Simulation summary

According to HSE06 hybrid DFT, Si on C's site next to interstitial N in 4H-SiC [P63mc] (remark: Si_C–N_i can rearrange into a lower defect) has a total magnetic moment in charge state +1 of 0 μ_B and a total magnetic moment in charge state -1 of 0 μ_B.
According to HSE06 hybrid DFT, interstitial Li in monoclinic HfO2 [P21/c] (remark: some electrons of Li_i(-1) may be the host's own) has a total magnetic moment in charge state -1 of 0 μ_B.